Simulation summary

Cd3Te2S [Cc], (22-1) slab | r²SCAN | specific surface energy 0.4 J/m2
Nb4NiGe [I422], (332) surface, no spin | r²SCAN | specific surface energy 2.4 J/m2